Q: What does RPBE//r2SCAN+rVV10 give for the etch step (*N)2(*NH)Si(OH) + HF(g) + H2O(g) → (*N)(*NH)SiF(OH) + *NH + H2O(g) (HF breaking the Si-N back bond (to *N), with H2O as the proton's relay) on β-Si3N4(0001) with 6.0 OH and 6.0 NH per nm² (1.50 nm² cell) (remark: not checked against measurements; a better way to the gas may need less; the surface is metastable, as it has a lower form)?
A: The desorption energy E<sub>des</sub> of the volatile product is 0.18 eV.